First-principles data

## diffusion of the pair of substitutional Ta and a vacancy on Si sites in bulk C11b MoSi2
RPBE results
remark: not checked against measurements
E_mig: 1.15 eV

## gas-phase dissociation MnEt(CO)5⁺ → MnEt(CO)4 + CO⁺
ωB97M-V//ωB97X-D3(BJ) results
remark: not checked against measurements; the double hybrid and the other functionals disagree
ΔE_diss(0 K): 7.26 eV